DFT results

Mg2TlAl2 in P2/m; HSEsol+SOC; mean atomic volume: 20.4 Å³ per atom
In2Al3AsP4 in R3m, -0.8% biaxial strain in the (0001) plane; r²SCAN; mean atomic volume: 22.7 Å³ per atom
CaLaIrCo in Amm2; PET-OMat-S (machine-learned potential); mean atomic volume: 24.1 Å³ per atom
Mg3InN3 in P63/mmc; optB88-vdW; mean atomic volume: 15.1 Å³ per atom